Simulation summary

ordered Si0.5Ge0.5 [C2/c], Sb_{Si} center, 1 in every 16 substituted; PBE; computed maximum bandgap in the neighbourhood of the Fermi energy: 0.457 eV; computed energy of the lowest unoccupied state relative to the highest occupied state: 0.000 eV; vs experimental value: Si0.5Ge0.5 (alloy, amorphous): optical gap 1.45 eV (film, hydrogenated a-Si,Ge:H, about 50 at.% Ge, glow discharge, Tauc plot)
ZrO2 (zirconium oxide) [Pbcn], neutral Zr_{i} center, 24-atom supercell; r2SCAN+rVV10; computed maximum bandgap in the neighbourhood of the Fermi energy: 2.999 eV; computed energy of the lowest unoccupied state relative to the highest occupied state: 0.265 eV; vs experimental value: undoped ZrO2 (phase not stated): band gap 5.8 eV